Formula & Case & Functional & Remark & Zn 2p3/2 core-level binding energy (CLBE, from the surface's pre-adsorption vacuum level, aligned to one measured peak) [eV] \\
\hline
amorphous InGaZnO$_4$ with 6.9 OH groups/nm² & surface Zn atom (bonded to 4 O; 1.1 Å below the adsorbate-free surface's top heavy atom) beside intact adsorbed WF6, coverage 0.86 per nm² & r2SCAN ΔSCF on r2SCAN+rVV10 geometries & its lab check passed, but had no case like this; one small patch, and a learned potential made the glass; the surface is metastable, as it has a lower form; its calibration, in a metal, may not carry over; a bond of the surface opens & 1026.93 \\